First-principles data

Rb3K2InCl6 in C2/m by r²SCAN+rVV10 shifted to the HSE06 gap → long-wavelength limit of the optical refractive index n∞ 1.66, ion-clamped dielectric constant 2.76, index of refraction n for 589 nm light 1.70, optical anisotropy Δn in the long-wavelength limit 0.003, optical birefringence at 589 nm 0.002, Abbe's number 26
Rb3AuGe4 in Pmmn by r²SCAN → electron effective mass along the c axis 0.40 m_e, a-axis electron effective mass 0.65 m_e, effective mass of electrons along the crystallographic b axis 0.92 m_e
Rb3Cr2NpSe6 in C2/m by r²SCAN+rVV10 → occupied Np 5f band center relative to the valence band maximum -0.57 eV, selenium 4p occupation number per atom 4.8, occupied Se 4p band center relative to the valence band maximum -2.93 eV
Mg3In2Sn6 in P-1 by r²SCAN → shear modulus G 6.5 GPa, tensile modulus 18.5 GPa, Poisson coefficient 0.43, ρ 6.00 g/cc, bulk modulus under hydrostatic loading 39.5 GPa, universal elastic anisotropy index 2.2